Relaxed structures from a DFT study of CH3 adsorbed on Mo(321) precovered with 3.0 (CH3)3CN per nm²

They can include metastable forms and reference structures, such as a clean host or a free molecule. Learned potentials proposed many of the starting structures, and made any amorphous part.

A slab (C21H48Mo99N5), relaxed in rev-vdW-DF2 with the first 45 atoms held:
173
Lattice="13.6343 0 0 -5.9991 12.2436 0 0 0 27.5" pbc="T T F"
Mo 0 0 6
Mo 2.363 1.36 6
Mo 4.727 2.721 6
Mo 7.09 4.081 6
Mo 9.453 5.442 6
Mo -1.818 6.802 6
Mo 0.545 8.162 6
Mo 2.909 9.523 6
Mo 5.272 10.883 6
Mo 9.271 0.291 6.841
Mo 11.635 1.652 6.841
Mo 0.364 3.012 6.841
Mo 2.727 4.373 6.841
Mo 5.09 5.733 6.841
Mo 7.453 7.093 6.841
Mo -3.818 8.454 6.841
Mo -1.454 9.814 6.841
Mo 0.909 11.175 6.841
Mo 4.908 0.583 7.683
Mo 7.272 1.943 7.683
Mo 9.635 3.304 7.683
Mo -1.636 4.664 7.683
Mo 0.727 6.025 7.683
Mo 3.09 7.385 7.683
Mo 5.454 8.745 7.683
Mo 7.817 10.106 7.683
Mo -3.454 11.466 7.683
Mo 0.545 0.875 8.525
Mo 2.909 2.235 8.525
Mo 5.272 3.595 8.525
Mo 7.635 4.956 8.525
Mo 9.998 6.316 8.525
Mo -1.272 7.677 8.525
Mo 1.091 9.037 8.525
Mo 3.454 10.397 8.525
Mo 5.817 11.758 8.525
Mo 9.817 1.166 9.366
Mo 12.18 2.526 9.366
Mo 0.909 3.887 9.366
Mo 3.272 5.247 9.366
Mo 5.636 6.608 9.366
Mo 7.999 7.968 9.366
Mo -3.272 9.328 9.366
Mo -0.909 10.689 9.366
Mo 1.454 12.049 9.366
Mo 3.107 0.116 10.216
Mo 5.451 1.462 10.235
Mo 7.81 2.84 10.217
Mo 10.174 4.187 10.211
Mo -1.095 5.559 10.209
Mo 1.27 6.909 10.2
Mo 3.647 8.267 10.228
Mo 6.008 9.639 10.221
Mo -5.253 11.001 10.228
Mo -3.065 7.218 11.031
Mo 1.681 9.933 11.035
Mo 12.396 0.422 11.069
Mo 1.12 1.77 11.063
Mo 3.48 3.137 11.094
Mo 5.831 4.492 11.068
Mo 8.195 5.84 11.08
Mo -0.71 8.576 11.061
Mo 4.017 11.279 11.072
Mo 8.02 0.691 11.915
Mo 10.358 2.047 11.851
Mo -0.935 3.433 11.894
Mo 1.453 4.776 11.858
Mo 3.818 6.137 11.908
Mo 6.189 7.489 11.914
Mo 8.562 8.845 11.902
Mo -2.71 10.238 11.905
Mo -0.322 11.574 11.895
Mo 10.75 5.062 12.744
Mo -0.536 6.447 12.748
Mo 1.833 7.805 12.732
Mo 6.1 2.342 12.78
Mo 8.402 3.733 12.779
Mo 4.212 9.137 12.807
Mo 6.567 10.533 12.762
Mo -4.698 11.835 12.783
Mo 3.666 1.03 12.856
Mo 12.897 1.272 13.456
Mo 1.52 2.667 13.511
Mo 3.976 3.945 13.542
Mo 8.783 6.683 13.451
Mo -2.566 8.047 13.539
Mo -0.108 9.423 13.453
Mo 4.606 12.167 13.47
Mo 6.287 5.311 13.592
Mo 2.194 10.78 13.579
Mo 8.665 1.519 14.235
Mo 6.755 8.268 14.228
Mo -2.105 10.953 14.223
Mo 6.151 0.111 14.295
Mo -0.385 4.29 14.311
Mo 1.926 5.668 14.293
Mo 4.222 6.91 14.311
Mo -4.64 9.612 14.279
Mo 10.89 2.9 14.361
N 3.239 2.245 14.567
N 6.025 6.603 15.307
N -2.808 9.3 15.301
N 1.975 12.047 15.305
N -1.565 3.636 15.796
H -0.831 7.461 15.943
H -3.351 12.131 15.902
C 3.321 1.969 16.026
H 5.487 2.313 16.013
H 8.558 6.293 16.015
H -0.258 9.154 16.018
H 4.969 0.555 16.09
H 1.345 1.055 16.081
C 2.641 6.849 16.08
H 1.621 7.289 16.069
H 4.114 10.498 16.112
H 7.818 4.684 16.209
H 4.523 12.233 16.242
H 3.3 7.728 16.275
C 2.374 0.834 16.408
C 4.754 1.606 16.435
H 1.828 3.44 16.542
H 3.48 4.085 16.499
H -3.137 6.89 16.503
C -0.877 8.392 16.532
C 7.872 5.696 16.644
C -2.323 8.886 16.648
C 6.488 6.341 16.696
H 1.804 9.691 16.679
C 3.929 11.415 16.696
C 2.435 11.769 16.695
C 2.877 3.219 16.795
H 5.493 4.429 16.863
H 2.726 6.169 16.942
H 7.195 8.399 16.958
H 8.695 1.65 17.087
C -3.185 7.748 17.19
C -1.549 3.634 17.264
H 9.402 8.067 17.282
C 1.652 10.596 17.287
H 0.576 10.822 17.31
H -1.761 10.902 17.277
H 11.93 1.462 17.376
H -0.033 2.073 17.399
H 9.972 3.13 17.394
H 0.403 4.608 17.431
H 10.319 4.872 17.445
C 5.569 5.365 17.433
H -0.981 5.726 17.449
H 2.39 0.657 17.495
C 8.195 0.78 17.546
H 4.865 1.575 17.531
C 6.524 7.676 17.459
H 5.519 8.123 17.499
H -0.428 8.213 17.524
H 7.121 1.005 17.616
H 4.565 5.782 17.577
C -2.396 10.07 17.62
H 8.309 5.626 17.652
H -3.43 10.436 17.706
H 4.301 11.261 17.723
C -1.054 2.264 17.756
C 10.666 3.889 17.783
C -0.627 4.744 17.791
H 2.959 3.073 17.884
H -2.829 7.426 18.182
H 1.985 10.386 18.317
H 5.987 5.131 18.425
H 6.885 7.534 18.491
H 8.595 0.653 18.564
H -2.05 9.765 18.62
H -1.052 2.227 18.858
H 10.635 3.86 18.885
H -0.61 4.744 18.893

A slab (C21H48Mo99N5), relaxed in rev-vdW-DF2 with the first 45 atoms held:
173
Lattice="13.6343 0 0 -5.9991 12.2436 0 0 0 27.5" pbc="T T F"
Mo 0 0 6
Mo 2.363 1.36 6
Mo 4.727 2.721 6
Mo 7.09 4.081 6
Mo 9.453 5.442 6
Mo -1.818 6.802 6
Mo 0.545 8.162 6
Mo 2.909 9.523 6
Mo 5.272 10.883 6
Mo 9.271 0.291 6.841
Mo 11.635 1.652 6.841
Mo 0.364 3.012 6.841
Mo 2.727 4.373 6.841
Mo 5.09 5.733 6.841
Mo 7.453 7.093 6.841
Mo -3.818 8.454 6.841
Mo -1.454 9.814 6.841
Mo 0.909 11.175 6.841
Mo 4.908 0.583 7.683
Mo 7.272 1.943 7.683
Mo 9.635 3.304 7.683
Mo -1.636 4.664 7.683
Mo 0.727 6.025 7.683
Mo 3.09 7.385 7.683
Mo 5.454 8.745 7.683
Mo 7.817 10.106 7.683
Mo -3.454 11.466 7.683
Mo 0.545 0.875 8.525
Mo 2.909 2.235 8.525
Mo 5.272 3.595 8.525
Mo 7.635 4.956 8.525
Mo 9.998 6.316 8.525
Mo -1.272 7.677 8.525
Mo 1.091 9.037 8.525
Mo 3.454 10.397 8.525
Mo 5.817 11.758 8.525
Mo 9.817 1.166 9.366
Mo 12.18 2.526 9.366
Mo 0.909 3.887 9.366
Mo 3.272 5.247 9.366
Mo 5.636 6.608 9.366
Mo 7.999 7.968 9.366
Mo -3.272 9.328 9.366
Mo -0.909 10.689 9.366
Mo 1.454 12.049 9.366
Mo 3.071 0.111 10.233
Mo 5.455 1.47 10.21
Mo 7.803 2.834 10.196
Mo 10.179 4.184 10.2
Mo -1.1 5.564 10.203
Mo 1.275 6.914 10.227
Mo 3.649 8.275 10.218
Mo 5.995 9.632 10.237
Mo -5.26 10.991 10.217
Mo 5.838 4.506 11.049
Mo 8.212 5.865 11.049
Mo -3.052 7.211 11.04
Mo 12.391 0.413 11.082
Mo 1.106 1.768 11.092
Mo 3.468 3.135 11.079
Mo -0.698 8.567 11.075
Mo 1.678 9.937 11.076
Mo 4.021 11.302 11.086
Mo 10.345 2.08 11.81
Mo 1.436 4.785 11.827
Mo -0.367 11.569 11.85
Mo 8.003 0.7 11.909
Mo -0.906 3.43 11.91
Mo 3.807 6.151 11.915
Mo 6.189 7.502 11.903
Mo 8.564 8.856 11.898
Mo -2.719 10.207 11.928
Mo 6.015 2.324 12.733
Mo 8.4 3.703 12.743
Mo 10.733 5.09 12.723
Mo 3.744 0.972 12.755
Mo -0.51 6.413 12.79
Mo 1.853 7.754 12.76
Mo 6.629 10.499 12.751
Mo 4.202 9.14 12.868
Mo -4.685 11.868 12.911
Mo 3.954 3.96 13.435
Mo 12.784 1.288 13.516
Mo 1.601 2.616 13.534
Mo 6.344 5.308 13.456
Mo 8.703 6.7 13.454
Mo -2.555 8.038 13.549
Mo -0.123 9.445 13.458
Mo 2.1 10.822 13.525
Mo 4.542 12.147 13.517
Mo 8.601 1.611 14.291
Mo 10.873 2.92 14.284
Mo -0.356 4.303 14.268
Mo 1.958 5.554 14.334
Mo 6.753 8.302 14.256
Mo -4.579 9.569 14.329
Mo -2.036 10.992 14.253
Mo 6.208 0.222 14.384
Mo 4.371 6.822 14.354
N 3.882 10.426 14.55
N 0.915 0.914 14.579
N -2.779 9.306 15.33
N 7.266 1.269 15.74
N 3.181 6.145 15.809
H 6.185 9.81 15.768
H 7.187 11.414 15.938
H 3.152 0.048 16.04
C 1.06 0.695 16.048
H -2.107 6.78 15.964
H 5.14 8.312 16.038
H -0.264 8.509 16.013
C 4.081 10.253 16.017
H 2.918 1.802 16.123
H 6.207 3.695 16.098
C 11.634 4.043 16.055
H -4.766 10.763 16.139
H 10.752 4.691 16.204
H 2.582 8.677 16.153
H -1.126 4.717 16.285
C 5.309 9.383 16.314
H 5.231 12.099 16.261
C -5.482 11.565 16.429
H 9.476 0.033 16.491
C 2.511 0.845 16.477
H 0.503 2.751 16.518
H 7.923 3.792 16.543
H 1.962 10.325 16.459
H 12.79 1.585 16.582
C 2.814 9.644 16.624
H 9.935 7.123 16.695
C -2.326 8.818 16.666
C 4.332 11.616 16.676
H 4.853 1.621 16.825
C 0.221 1.726 16.814
C -2.618 7.32 16.78
C -0.815 9.042 16.814
H -0.567 10.115 16.755
H 11.655 3.28 16.853
C 6.941 3.415 16.873
H 2.368 3.817 16.895
H 4.145 3.911 16.908
C 6.982 1.887 17.046
C 3.14 5.811 17.244
H 0.962 5.817 17.308
C 3.231 4.285 17.389
H 5.574 9.382 17.383
H 5.27 6.184 17.524
H -5.597 11.46 17.52
H 2.613 0.784 17.573
C 5.633 1.375 17.556
H 5.662 0.281 17.686
H 9.06 1.885 17.725
H -2.254 6.918 17.739
H 2.933 9.5 17.711
H -2.884 10.641 17.742
H 6.67 3.909 17.821
C 1.804 6.285 17.845
H 1.696 7.374 17.764
H -0.454 8.652 17.78
H -4.134 9.36 17.76
C -3.052 9.556 17.798
H 4.462 11.506 17.766
H 0.369 1.618 17.9
C 4.313 6.453 17.998
H 4.222 7.546 18.014
C 8.073 1.54 18.071
H 8.118 0.456 18.247
H 5.363 1.834 18.521
H 3.24 3.988 18.451
H -2.679 9.201 18.771
H 1.74 6.003 18.909
H 7.851 2.037 19.029
H 4.332 6.1 19.042

A slab (C21H48Mo99N5), relaxed in rev-vdW-DF2 with the first 45 atoms held:
173
Lattice="13.6343 0 0 -5.9991 12.2436 0 0 0 27.5" pbc="T T F"
Mo 0 0 6
Mo 2.363 1.36 6
Mo 4.727 2.721 6
Mo 7.09 4.081 6
Mo 9.453 5.442 6
Mo -1.818 6.802 6
Mo 0.545 8.162 6
Mo 2.909 9.523 6
Mo 5.272 10.883 6
Mo 9.271 0.291 6.841
Mo 11.635 1.652 6.841
Mo 0.364 3.012 6.841
Mo 2.727 4.373 6.841
Mo 5.09 5.733 6.841
Mo 7.453 7.093 6.841
Mo -3.818 8.454 6.841
Mo -1.454 9.814 6.841
Mo 0.909 11.175 6.841
Mo 4.908 0.583 7.683
Mo 7.272 1.943 7.683
Mo 9.635 3.304 7.683
Mo -1.636 4.664 7.683
Mo 0.727 6.025 7.683
Mo 3.09 7.385 7.683
Mo 5.454 8.745 7.683
Mo 7.817 10.106 7.683
Mo -3.454 11.466 7.683
Mo 0.545 0.875 8.525
Mo 2.909 2.235 8.525
Mo 5.272 3.595 8.525
Mo 7.635 4.956 8.525
Mo 9.998 6.316 8.525
Mo -1.272 7.677 8.525
Mo 1.091 9.037 8.525
Mo 3.454 10.397 8.525
Mo 5.817 11.758 8.525
Mo 9.817 1.166 9.366
Mo 12.18 2.526 9.366
Mo 0.909 3.887 9.366
Mo 3.272 5.247 9.366
Mo 5.636 6.608 9.366
Mo 7.999 7.968 9.366
Mo -3.272 9.328 9.366
Mo -0.909 10.689 9.366
Mo 1.454 12.049 9.366
Mo 3.084 0.12 10.218
Mo 5.447 1.468 10.212
Mo 7.819 2.836 10.213
Mo 10.18 4.189 10.205
Mo -1.087 5.552 10.222
Mo 1.281 6.916 10.219
Mo 3.658 8.28 10.225
Mo 6.018 9.638 10.213
Mo -5.272 10.983 10.236
Mo 5.843 4.499 11.032
Mo -3.047 7.21 11.039
Mo 12.397 0.412 11.104
Mo 1.108 1.762 11.069
Mo 3.466 3.125 11.076
Mo 8.2 5.854 11.062
Mo -0.711 8.559 11.065
Mo 1.669 9.951 11.06
Mo 4.029 11.298 11.063
Mo -0.372 11.57 11.847
Mo 7.975 0.717 11.9
Mo 10.386 2.071 11.899
Mo -0.892 3.417 11.885
Mo 1.445 4.76 11.889
Mo 3.829 6.122 11.899
Mo 6.202 7.51 11.907
Mo 8.585 8.854 11.9
Mo -2.708 10.216 11.912
Mo 6.021 2.346 12.736
Mo 10.745 5.095 12.747
Mo 1.838 7.803 12.73
Mo 3.67 1.02 12.779
Mo 8.36 3.739 12.753
Mo -0.499 6.423 12.793
Mo 4.208 9.108 12.772
Mo -4.629 11.863 12.791
Mo 6.571 10.534 12.868
Mo 4.033 3.998 13.442
Mo 6.341 5.335 13.545
Mo 8.796 6.701 13.46
Mo -0.12 9.444 13.453
Mo 2.171 10.794 13.453
Mo 4.423 12.161 13.518
Mo 12.887 1.185 13.556
Mo 1.585 2.628 13.578
Mo -2.524 8.058 13.569
Mo 10.855 2.904 14.212
Mo 6.805 8.214 14.245
Mo -2.07 11.03 14.234
Mo 6.153 0.171 14.34
Mo 8.512 1.565 14.322
Mo -0.493 4.192 14.262
Mo 2.032 5.546 14.322
Mo 4.247 6.897 14.304
Mo -4.572 9.619 14.296
N 6.122 11.733 14.592
N 6.085 6.554 15.309
N -2.753 9.318 15.305
N 1.245 3.917 15.372
N 7.326 0.905 15.785
H 8.081 4.679 15.942
H 4.336 10.242 15.949
C 2.833 7.05 16.041
H 2.993 8.147 15.952
H 5.823 9.27 15.987
H 8.596 6.38 16.087
H 1.722 6.967 16.122
H -0.657 7.701 16.102
C 6.155 11.442 16.052
H 2.617 1.66 16.177
H -0.214 9.43 16.227
H 7.948 10.232 16.18
H -5.353 12.009 16.159
H 5.757 4.045 16.298
H 0.119 1.744 16.374
C 5.346 10.188 16.386
H 11.819 1.326 16.489
H 3.57 3.131 16.468
C 7.596 11.237 16.534
H 10.38 0.305 16.576
C 7.982 5.588 16.556
C 6.52 6.045 16.641
H -2.956 6.923 16.624
C -0.818 8.622 16.686
C -2.307 8.997 16.691
C 11.455 0.341 16.808
C 2.704 2.552 16.822
C 1.43 3.4 16.761
C 5.658 4.847 17.049
H 3.26 6.7 16.989
C 0.236 2.529 17.132
H 4.599 5.127 17.113
H 5.139 0.434 17.227
H -0.693 3.125 17.159
C -3.106 7.817 17.248
H -2.009 11.102 17.154
C 7.271 0.864 17.252
H 9.454 8.054 17.266
H 0.996 10.948 17.328
H 5.527 2.155 17.417
H 2.7 11.454 17.367
H 7.9 2.928 17.515
H 7.059 7.995 17.462
H 5.275 10.053 17.478
H 9.244 1.765 17.56
H 0.672 5.25 17.634
H 8.403 5.388 17.556
C -2.539 10.232 17.572
H -3.61 10.478 17.624
H 7.653 11.198 17.634
C 5.831 1.142 17.706
H 2.449 5.103 17.679
C 6.387 7.153 17.694
H 5.356 7.533 17.737
H -0.444 8.461 17.711
C 1.691 11.703 17.724
C 1.51 4.549 17.772
H 11.585 0.242 17.898
C 8.198 1.929 17.857
H 2.903 2.218 17.855
H 5.978 4.456 18.028
H 0.375 2.057 18.119
H -2.785 7.585 18.277
H -2.169 10.064 18.596
H 6.658 6.764 18.689
H 5.733 1.041 18.799
H 1.457 4.146 18.796
H 1.684 11.647 18.825
H 8.146 1.907 18.957

A slab (C21H48Mo99N5), relaxed in rev-vdW-DF2 with the first 45 atoms held:
173
Lattice="13.6343 0 0 -5.9991 12.2436 0 0 0 27.5" pbc="T T F"
Mo 0 0 6
Mo 2.363 1.36 6
Mo 4.727 2.721 6
Mo 7.09 4.081 6
Mo 9.453 5.442 6
Mo -1.818 6.802 6
Mo 0.545 8.162 6
Mo 2.909 9.523 6
Mo 5.272 10.883 6
Mo 9.271 0.291 6.841
Mo 11.635 1.652 6.841
Mo 0.364 3.012 6.841
Mo 2.727 4.373 6.841
Mo 5.09 5.733 6.841
Mo 7.453 7.093 6.841
Mo -3.818 8.454 6.841
Mo -1.454 9.814 6.841
Mo 0.909 11.175 6.841
Mo 4.908 0.583 7.683
Mo 7.272 1.943 7.683
Mo 9.635 3.304 7.683
Mo -1.636 4.664 7.683
Mo 0.727 6.025 7.683
Mo 3.09 7.385 7.683
Mo 5.454 8.745 7.683
Mo 7.817 10.106 7.683
Mo -3.454 11.466 7.683
Mo 0.545 0.875 8.525
Mo 2.909 2.235 8.525
Mo 5.272 3.595 8.525
Mo 7.635 4.956 8.525
Mo 9.998 6.316 8.525
Mo -1.272 7.677 8.525
Mo 1.091 9.037 8.525
Mo 3.454 10.397 8.525
Mo 5.817 11.758 8.525
Mo 9.817 1.166 9.366
Mo 12.18 2.526 9.366
Mo 0.909 3.887 9.366
Mo 3.272 5.247 9.366
Mo 5.636 6.608 9.366
Mo 7.999 7.968 9.366
Mo -3.272 9.328 9.366
Mo -0.909 10.689 9.366
Mo 1.454 12.049 9.366
Mo 3.083 0.119 10.213
Mo 5.449 1.465 10.208
Mo 7.821 2.837 10.208
Mo 10.184 4.193 10.202
Mo -1.08 5.556 10.228
Mo 1.286 6.926 10.229
Mo 3.648 8.275 10.24
Mo 6.018 9.634 10.213
Mo -5.275 10.982 10.234
Mo 5.849 4.494 11.022
Mo -3.046 7.213 11.041
Mo 12.399 0.412 11.095
Mo 1.11 1.77 11.069
Mo 3.467 3.124 11.08
Mo 8.203 5.857 11.06
Mo -0.702 8.556 11.071
Mo 1.674 9.95 11.072
Mo 4.034 11.303 11.055
Mo -0.378 11.577 11.844
Mo 7.979 0.709 11.895
Mo 10.389 2.072 11.896
Mo -0.885 3.417 11.889
Mo 1.462 4.781 11.916
Mo 3.831 6.12 11.917
Mo 6.2 7.507 11.91
Mo 8.583 8.85 11.9
Mo -2.71 10.218 11.91
Mo 6.029 2.336 12.735
Mo 8.362 3.735 12.748
Mo 10.741 5.096 12.749
Mo 3.675 1.013 12.776
Mo -0.518 6.421 12.794
Mo 1.843 7.826 12.833
Mo 4.247 9.146 12.762
Mo -4.625 11.859 12.782
Mo 6.573 10.544 12.866
Mo 4.062 3.975 13.437
Mo -0.158 9.498 13.443
Mo 2.183 10.836 13.441
Mo 12.901 1.187 13.547
Mo 6.371 5.319 13.531
Mo 8.796 6.695 13.466
Mo 4.435 12.176 13.511
Mo 1.575 2.56 13.597
Mo -2.536 8.064 13.577
Mo 10.851 2.905 14.213
Mo 6.797 8.223 14.235
Mo 8.511 1.563 14.322
Mo -0.512 4.18 14.256
Mo 2.008 5.438 14.302
Mo 4.277 6.879 14.3
Mo -4.58 9.626 14.294
Mo -2.08 11.037 14.251
Mo 6.153 0.181 14.352
N 6.135 11.759 14.59
H 1.69 8.443 14.809
C 2.245 7.492 15.204
N 1.256 3.833 15.339
N 6.099 6.536 15.285
N -2.776 9.324 15.319
N 7.331 0.905 15.795
H 3.106 7.941 15.783
H 8.039 4.649 15.977
H 1.538 7.103 15.963
H 5.762 9.347 15.98
H 4.313 10.365 16.009
H 8.597 6.336 16.091
H -0.681 7.742 16.119
C 6.174 11.497 16.053
H -5.331 12.035 16.133
H 7.949 10.259 16.167
H 2.655 1.691 16.336
H -0.256 9.473 16.298
H 3.645 3.16 16.393
H 5.674 4.087 16.352
C 5.334 10.273 16.413
H 11.962 1.397 16.455
C 7.615 11.27 16.521
H 10.46 0.466 16.55
C 7.961 5.571 16.573
C 6.511 6.065 16.638
H -2.967 6.921 16.625
C -0.855 8.647 16.725
C -2.348 9.003 16.709
C 11.534 0.441 16.79
H 0.243 1.779 16.796
C 1.527 3.506 16.768
C 2.792 2.65 16.864
C 5.611 4.912 17.081
H 4.564 5.242 17.136
H 2.526 5.406 17.187
H -2.097 11.115 17.179
H 5.179 0.364 17.271
C 7.295 0.863 17.263
C 0.354 2.72 17.346
H -0.587 3.289 17.261
C -3.139 7.811 17.251
H 9.418 8.034 17.25
H 1.105 10.938 17.325
H 5.517 2.1 17.435
H 7.065 8.04 17.387
H 2.787 11.514 17.38
H 9.239 1.837 17.536
H 7.851 2.947 17.532
H 0.767 5.407 17.511
H 5.295 10.134 17.506
C 1.688 4.805 17.571
H 8.371 5.382 17.58
C -2.605 10.23 17.595
H 7.682 11.235 17.621
C 5.854 1.1 17.733
C 6.392 7.21 17.651
H 5.36 7.594 17.681
H -3.681 10.452 17.651
C 1.767 11.718 17.731
H -0.501 8.461 17.753
H 11.654 0.353 17.882
C 8.195 1.957 17.857
H 3.044 2.439 17.917
H 5.913 4.536 18.072
H -2.832 7.579 18.284
H 0.525 2.487 18.41
H 1.886 4.581 18.631
H -2.229 10.067 18.618
H 6.66 6.857 18.659
H 5.774 1.01 18.829
H 1.755 11.655 18.831
H 8.168 1.922 18.959

A slab (C20H45Mo99N5), relaxed in rev-vdW-DF2 with the first 45 atoms held:
169
Lattice="13.6343 0 0 -5.9991 12.2436 0 0 0 27.5" pbc="T T F"
Mo 0 0 6
Mo 2.363 1.36 6
Mo 4.727 2.721 6
Mo 7.09 4.081 6
Mo 9.453 5.442 6
Mo -1.818 6.802 6
Mo 0.545 8.162 6
Mo 2.909 9.523 6
Mo 5.272 10.883 6
Mo 9.271 0.291 6.841
Mo 11.635 1.652 6.841
Mo 0.364 3.012 6.841
Mo 2.727 4.373 6.841
Mo 5.09 5.733 6.841
Mo 7.453 7.093 6.841
Mo -3.818 8.454 6.841
Mo -1.454 9.814 6.841
Mo 0.909 11.175 6.841
Mo 4.908 0.583 7.683
Mo 7.272 1.943 7.683
Mo 9.635 3.304 7.683
Mo -1.636 4.664 7.683
Mo 0.727 6.025 7.683
Mo 3.09 7.385 7.683
Mo 5.454 8.745 7.683
Mo 7.817 10.106 7.683
Mo -3.454 11.466 7.683
Mo 0.545 0.875 8.525
Mo 2.909 2.235 8.525
Mo 5.272 3.595 8.525
Mo 7.635 4.956 8.525
Mo 9.998 6.316 8.525
Mo -1.272 7.677 8.525
Mo 1.091 9.037 8.525
Mo 3.454 10.397 8.525
Mo 5.817 11.758 8.525
Mo 9.817 1.166 9.366
Mo 12.18 2.526 9.366
Mo 0.909 3.887 9.366
Mo 3.272 5.247 9.366
Mo 5.636 6.608 9.366
Mo 7.999 7.968 9.366
Mo -3.272 9.328 9.366
Mo -0.909 10.689 9.366
Mo 1.454 12.049 9.366
Mo 3.109 0.116 10.219
Mo 5.454 1.462 10.238
Mo 7.812 2.839 10.217
Mo 10.175 4.187 10.212
Mo -1.087 5.556 10.212
Mo 1.271 6.912 10.201
Mo 3.644 8.271 10.221
Mo 6.009 9.64 10.22
Mo -5.251 11.004 10.229
Mo -3.062 7.219 11.03
Mo 1.678 9.933 11.039
Mo 12.396 0.423 11.069
Mo 1.121 1.776 11.067
Mo 3.488 3.134 11.097
Mo 5.839 4.491 11.073
Mo 8.198 5.841 11.08
Mo -0.71 8.578 11.062
Mo 4.018 11.281 11.069
Mo 8.022 0.694 11.915
Mo 10.358 2.048 11.85
Mo -0.933 3.434 11.899
Mo 1.477 4.794 11.9
Mo 3.83 6.139 11.888
Mo 6.19 7.491 11.912
Mo 8.564 8.848 11.897
Mo -2.708 10.242 11.911
Mo -0.322 11.574 11.902
Mo 10.752 5.064 12.741
Mo 1.831 7.819 12.745
Mo 6.101 2.342 12.79
Mo 8.401 3.735 12.786
Mo -0.549 6.459 12.754
Mo 4.207 9.153 12.787
Mo 6.568 10.536 12.758
Mo -4.695 11.841 12.787
Mo 3.668 1.029 12.876
Mo 8.779 6.686 13.443
Mo 12.898 1.272 13.461
Mo 1.516 2.646 13.518
Mo 3.995 3.926 13.542
Mo -2.563 8.051 13.535
Mo -0.115 9.42 13.464
Mo 4.605 12.166 13.467
Mo 6.304 5.312 13.596
Mo 2.202 10.779 13.574
Mo 8.658 1.506 14.238
Mo 1.934 5.633 14.222
Mo 6.757 8.265 14.22
Mo -2.099 10.956 14.241
Mo 6.153 0.098 14.297
Mo 10.884 2.896 14.35
Mo -0.396 4.285 14.32
Mo 4.199 6.912 14.251
Mo -4.641 9.612 14.272
N 3.229 2.256 14.587
N 5.966 6.649 15.3
N -2.825 9.292 15.301
N 1.97 12.038 15.311
N -1.579 3.636 15.791
H -0.883 7.383 15.947
H -3.102 12.115 16.001
H 1.435 0.866 16.062
C 3.287 2.022 16.056
H 5.4 2.615 16.131
H -0.302 9.065 16.058
H 4.135 10.505 16.09
H 5.097 0.831 16.16
H 10.494 0.004 16.265
C 2.466 0.792 16.441
H 3.106 4.167 16.448
H 8.342 6.023 16.38
H -3.257 6.853 16.378
C 4.734 1.83 16.517
H 1.582 3.263 16.526
H 7.326 4.573 16.469
C -0.94 8.305 16.548
C -2.383 8.817 16.642
H 1.843 9.616 16.581
C 6.237 6.438 16.747
C 3.924 11.402 16.695
C 2.42 11.712 16.694
C 2.653 3.22 16.779
C 7.489 5.572 16.907
H 7.225 8.387 16.921
H 4.95 4.717 16.989
C -3.286 7.676 17.111
H 8.608 1.582 17.191
H 9.886 3.097 17.246
H 4.115 6.275 17.246
H 9.309 8.021 17.206
C 1.665 10.492 17.226
H 11.827 1.439 17.341
C -1.634 3.61 17.258
H 5.492 8.401 17.336
H 0.584 10.692 17.252
H -0.133 2.032 17.412
H 10.21 4.838 17.386
C 5.057 5.724 17.409
C 6.42 7.812 17.414
H -1.784 10.787 17.372
H 2.455 0.656 17.535
H -1.078 5.697 17.502
H -0.513 8.107 17.545
C 8.13 0.676 17.597
H 4.802 1.793 17.617
H 0.306 4.582 17.555
H 7.048 0.863 17.661
C 12.474 2.23 17.747
C 10.55 3.845 17.705
C -2.461 9.966 17.656
H -3.486 10.363 17.712
H 4.294 11.231 17.719
H 2.758 3.133 17.873
C -0.745 4.713 17.852
H 7.756 5.451 17.97
H -2.957 7.29 18.09
H 1.998 10.247 18.248
H 5.22 5.633 18.496
H 6.68 7.706 18.479
H 8.517 0.51 18.615
H -2.171 9.611 18.657
H 12.448 2.18 18.847
H 10.455 3.771 18.801
H -0.795 4.698 18.953
